At the optB88-vdW//rev-vdW-DF2 level, Mo(OH)(ads) → Mo(ads) + OH(ads) on Mo(111) (remark: the same calculation in rev-vdW-DF2 missed its lab check) shows a reaction barrier measured from the adsorbed reactant of 0.65 eV.
According to RPBE//rev-vdW-DF2, the reaction Ta(HI)(NH)I* → Ta(NH)I* + HI* on N-terminated ε-TaN(10-11) has a reaction barrier measured from the adsorbed reactant of 0.21 eV.